Computed values

crystal & symmetry & functional & remark & total magnetic moment per atom [Bohr magnetons per atom] \\
\hline
YOS & P-3m1 & r2SCAN+rVV10 & - & 0.00 \\
Tl8B2Se6BrCl & Cm & r²SCAN & - & 0.00 \\
ZnSe & Fm-3m & r2SCAN+rVV10 & - & 0.00 \\
monoclinic AlWO$_{4}$ & C2/m, monoclinic & r2SCAN+D4 & - & 0.00 \\
CsNi3HgSe2 & R-3m & r²SCAN & the magnetic order is undecided & 0.13 \\
PrPd2Hg4Tl3 & Amm2, no. 38 & PBEsol & 4f moments left out & 0.00 \\
tetragonal Bi$_{2}$OS$_{2}$ & P4/nmm, tetragonal & rev-vdW-DF2 & - & 0.00 \\
trigonal Ir$_{2}$Ga$_{3}$ & P-3m1, trigonal & r2SCAN+rVV10 & - & 0.00 \\